Compound; Symmetry; Case; Theory; Remark; Result; measured
MoSe2; -; 2D form; PW91; -; ionization energy 5.4 eV; -
IrNiSi2; Pmn21; (100) surface, 12.2-Å-thick slab; PBE; -; density of states within about 0.2 eV of the Fermi level 0.332 states/eV per atom; -
ScGe2SbS5; P3m1; -; MS2; -; calculated band gap 0.8 eV; -
Sc3InN4; C2/m; (010) surface, 4.9 Å film; PBE; -; surface energy 2.5 J/m²; -
ZrTa4C5; Immm; -; MACE-MPA-0 (machine-learned potential); -; volume 11 Å³ per atom; -
CoPtNiAl3; C2/m; -; PBE; -; shortest distance between two atoms 2.474 Å; -
Nb5C2N3; Cm; Hf substituting for Nb (site 3 of 5), 1 in 15; PBE; -; "lattice constant a 7.761 Å; lattice constant b 3.009 Å; lattice constant c 10.07 Å; mean distance from the doped site to its 6 nearest neighbours 2.289 Å; change in volume per atom 0.780 %"; -
AlTaO4; C2/m; (110) surface, 7.2-Å-thick slab; PBE; -; ionization energy 7.2 eV; -
Ni2AgTe4; Fd-3m; -; LAK; -; density of states within about 0.4 eV of the Fermi level 0.581 states/eV per atom; -
BiSbNi2; P-6m2; -; PBE; -; density of states within about 0.4 eV of the Fermi level 0.584 states/eV per atom; -
YNbO4; P21; neutral Y self-interstitial (Y_i), supercell of 24 atoms; PBE; -; "net spin moment of the cell 0.944 μB; largest spin moment on one atom 0.413 μB"; -
CaCo2P2; I4/mmm; (100) surface, 7.6-Å-thick slab; LDA; -; work function 4.4 eV; -
InGa4Sb5; Cm; neutral vacant Sb site (Va_Sb) (site 2 of 5), supercell of 30 atoms; PBEsol; -; calculated gap between filled and empty levels 0.000 eV; -
WZ GaAs; -; -; HSE06@PBE; -; calculated band gap 1.2 eV; GaAs (ZnS type, F-43m): band gap 1.35 eV (298 K)
zinc blende CdSe; -; -; PBEsol; -; hole mass (harmonic mean over directions) 0.132 m_e; CdSe (P63mc): hole mass 0.6 m_e (density-of-states)
YOCl; P4/nmm; (101) surface, 6.6-Å-thick slab; HSE06@PBE; -; ionization energy 7.5 eV; -
B2 TiCo; Pm-3m; (110) surface, 6.3 Å film; r²SCAN; doubtful; magnetic moment 0.1 μB per atom; -
Pt5NiSi3; Amm2; -; PET-OMat-S (machine-learned potential); -; formation energy -0.6 eV per atom; -
RuNiSi2; P21; (001) surface, 13.7-Å-thick slab; PBEsol; -; "mean distance to the nearest neighbour 2.362 Å; distance between the film's outermost nuclei 12.12 Å; shortest distance between two atoms 2.333 Å"; -
PtS2; P-3m1; 2D form, thickness of 3 layers; PBE+D3(BJ); -; ionization energy 5.4 eV; -
rhombohedral Sb; R-3m; (10-11) surface, 10.8 Å film; PBE; -; work function 4.5 eV; Sb (R-3m): work function 4.7 eV
K2ICl; P4/mmm; -; PBEsol; -; "mean electronic relative permittivity 2.646; long-wavelength refractive index (mean over directions) 1.627; birefringence (extraordinary less ordinary index) -0.013"; -
InAlO3; R3c; -; PBEsol; doubtful: it includes the strain energy of another functional's geometry; formation energy -2.4 eV per atom; -
InSb3Te6; Cm; -; PBE+D3; doubtful; density of states within about 0.2 eV of the Fermi level 0.085 states/eV per atom; -
MgZnO2; R-3m; (11-20) surface, 7.5-Å-thick slab; PBEsol; -; surface energy 1.9 J/m²; -
VW3; Cmmm; -; LDA; -; "density of states within about 0.2 eV of the Fermi level 0.491 states/eV per atom; mean Fermi velocity 6.163 10⁵ m/s"; -
TiNbO4; I-4m2; -; PBE; -; magnetic moment 0.1 μB per atom; -
Li2MnFeAs2O8; Pmc21; -; WC; not the ground state; largest spin moment on one atom 4.382 μB; -
MgCd2Zn3O6; R3; -; SevenNet-0 (machine-learned potential); -; bulk modulus 112 GPa; -
Y3GaAlN5; Cm; -; PBE; doubtful: it includes the strain energy of another functional's geometry; formation energy -1.1 eV per atom; -
PtPdSi2; Pmn21; neutral vacant Si site (Va_Si) (site 2 of 2), supercell of 32 atoms; PBE; -; "mean outward shift of the defect site's first shell of neighbours 0.005 Å; largest shift of a host atom 0.129 Å"; -
MgCd2Se3; P21; Cu substituting for Mg (Cu_Mg), site fraction 1/4; SevenNet-0 (machine-learned potential); -; substitution energy 2.4 eV; -